PBEsol ΔSCF on r²SCAN+rVV10 geometries predicts that an Al atom (bonded to O and 2 C, and to 3 O of the surface) of intact adsorbed AlMe2(OiPr) on clean α-Al2O3(0001) slab (surface coverage 0.73 nm⁻²) (remark: not checked against measurements; at best metastable, as a reacted form is lower) has an Al 2p3/2 BE shift from Al coordinated to O and 2 C in dimethylaluminum isopropoxide (DMAI) vapor of 0.30 eV.